Rh [Fm-3m], decohesion at a (111) layer of interstitial oxygen atoms, 4.0 O per nm² or 1 per 4 primitive cells of the plane, neutral cell, cut between atomic planes 2.19 Å apart | r²SCAN (remark: not checked against measurements; r2SCAN probably overstates the clean faces' magnetism) | change in relaxed work of separation per O atom (bulk-to-surface segregation energy, negative if embrittling): -3.20 eV | relaxed (W_sep − W_sep,pure)/W_sep,pure: -45.1 % | energy per unit cross-sectional area to cleave into two relaxed surfaces: 2.49 J/m2
MoSi2 (molybdenum silicide) [I4/mmm], (001) cleavage through a layer of substitutional O on Si sites, C11b structure, 2.44 O per nm² or 1 per 4 primitive cells of the plane, neutral cell, cut between atomic planes 1.33 Å apart, with Si outermost on both sides | r2SCAN+rVV10 on r2SCAN geometries (remark: not checked against measurements) | change in relaxed work of separation per O atom (bulk-to-surface segregation energy, negative if embrittling): -4.68 eV | relaxed (W_sep − W_sep,pure)/W_sep,pure: -33.4 % | energy per unit cross-sectional area to cleave into two relaxed surfaces: 3.65 J/m2